DFT results

Crystal; Symmetry; Method; Remark; Result; experimental value
PbCd2Se3; C2/c; DFT (r2SCAN); doubtful: the gap is so narrow that the bands may be inverted; orientationally averaged effective hole mass (harmonic average) 0.276 m_0; -
BZrN2Cl; #119; DFT (LDA); -; orientationally averaged effective hole mass (harmonic average) 1.072 m_0; -
TlNiGaF6; P312; DFT (PBEsol); doubtful; orientationally averaged effective hole mass (harmonic average) 7.516 m_0; -
BaSrZr2O6; #44; r2SCAN+rVV10; doubtful; orientationally averaged effective hole mass (harmonic average) 2.426 m_0; -
BaCaB4F16; #12; SOGGA; doubtful; orientationally averaged effective hole mass (harmonic average) 4.540 m_0; -
Al3GaSe2S2; #8; rev-vdW-DF2; -; orientationally averaged effective hole mass (harmonic average) 0.440 m_0; -
Mg3SeS2; Pm; AM05; -; orientationally averaged effective hole mass (harmonic average) 0.752 m_0; -
In3Al2P4Sb; R3m; r2SCAN+D4; -; orientationally averaged effective hole mass (harmonic average) 0.268 m_0; -
V2OF4; C2/c; DFT (PBEsol); doubtful; orientationally averaged effective hole mass (harmonic average) 7.717 m_0; -
Cs2AgAs; #63; DFT (PBEsol); -; "orientationally averaged effective hole mass (harmonic average) 0.978 m_0; Hill shear modulus 7.06 GPa; modulus of elasticity (Hill average) 18.76 GPa; Poisson's ratio (Voigt–Reuss–Hill average) 0.330; polycrystalline longitudinal elastic wave velocity v_l 2.290 km s⁻¹; speed of sound (shear waves, polycrystal) 1.155 km s⁻¹"; -
SnGe2Se6; #15; DFT (r2SCAN); doubtful; orientationally averaged effective hole mass (harmonic average) 0.889 m_0; -
Cu2NbVO6; #146; DFT (PBEsol); doubtful; orientationally averaged effective hole mass (harmonic average) 2.700 m_0; -
SrAs2S6; #162; rVV10; doubtful: the gap is so narrow that the bands may be inverted; orientationally averaged effective hole mass (harmonic average) 1.613 m_0; -
CsAuTe2Se; #15; DFT (PBEsol); -; "orientationally averaged effective hole mass (harmonic average) 0.383 m_0; Hill shear modulus 6.40 GPa; modulus of elasticity (Hill average) 16.96 GPa; Poisson's ratio (Voigt–Reuss–Hill average) 0.325; polycrystalline longitudinal elastic wave velocity v_l 1.965 km s⁻¹"; -
BaSrRu2Te2O12; #5; r2SCAN+rVV10; -; "orientationally averaged effective hole mass (harmonic average) 1.992 m_0; max. atomic spin moment m_s 1.279 μB; enthalpy of mixing ΔH_mix from the P312 end members SrRuTeO6 and BaRuTeO6 7.247 meV atom⁻¹"; -
Y2O3; C2/m; HISS; -; "orientationally averaged effective hole mass (harmonic average) 0.915 m_0; Hill shear modulus 55.19 GPa; modulus of elasticity (Hill average) 148.4 GPa; elastic stiffness constant C11 278.2 GPa; elastic stiffness constant C12 156.7 GPa; elastic stiffness constant C13 103.2 GPa"; Y2O3 (Ia-3): shear modulus 67 GPa, Young's modulus 181.1 GPa (polycrystal, 293 K)